Simulation summary

[TASK] Al₃PO₇ [R3m]: electron band mass = 0.47 mₑ
[GGA-PBEsol] Nb₃Mo₅ [P4̄m2]: K0 = 244 GPa
[r²SCAN] MgCdZnO3 [P3m1], at 15 GPa: volume change = -9.527 %
[vdW-DF3-opt1] Sr2MgI6 [C2/m]: electron band mass = 0.36 mₑ
[HSE] MoTiSiGe₃ [C2], biaxial ε∥ = -1.5%, (010) plane: theoretical band-gap energy = 0.00 eV
[HSE] hcp Cd [P63/mmc], -2.25% uniaxial strain along [11-20]: minimum optical phonon frequency ω_min at the Γ point (imaginary modes negative) = 37.71 cm⁻¹
[HSE] InAl₃N₂P₂ [P3m1], constrained to the GaAl₃N₂P₂ lattice: theoretical direct gap Eg,dir = 0.454 eV
[MACE-MPA-0+D3(BJ) (machine-learned potential)] ZrTiSnS₆ [Cm] (remark: without LO-TO splitting): highest phonon wavenumber at q = 0 (without LO–TO splitting) = 337 cm⁻¹
[HSE] NbRuNiAl [I-4m2]: DOS within ~0.2 eV of EF = 0.109 states/eV per atom, G_VRH = 87.43 GPa, polycrystalline Young's modulus (Hill) = 231.8 GPa, c11 = 279.1 GPa, c12 = 192.1 GPa, c13 = 184.3 GPa
[GGA-PBEsol] CsNa₂YCl₆ [R3] (remark: without LO-TO splitting): highest phonon wavenumber at q = 0 (without LO–TO splitting) = 265 cm⁻¹
[LDA] Pb₃SnO₆ [R3̄]: K0 = 111 GPa
[r²SCAN] Ca₂La₄Co₃Ni [Cm]: calculated density = 5.419 g/cm^3, average nearest-neighbor distance = 2.826 angstrom, lattice constant a = 7.826 angstrom, lattice parameter b = 7.830 angstrom, c lattice constant = 8.928 angstrom, β (conventional cell) = 102.6 degrees
[HSE] Cu5Ge [R32]: average volume per atom = 12.4 Å^3/atom
[PET-OMAD-S (machine-learned potential)] Ge₃SnO₈ [Pmmm]: K0 = 212 GPa
[r²SCAN] LaTiNi₂Ge₂ [P3̄m1]: lattice constant a = 4.108 angstrom, c lattice constant = 7.113 angstrom, calculated density = 7.180 g/cm^3, average nearest-neighbor distance = 2.563 angstrom
[GGA-PBEsol] CaPtNiGa₂ [I4̄m2] (remark: without LO-TO splitting): highest phonon wavenumber at q = 0 (without LO–TO splitting) = 242 cm⁻¹